Simulation summary

According to DFT (PBEsol), alpha-nickel(II) sulfide (at 5 GPa) has a phonon-limited resistivity at 300 K of 37 μΩ cm.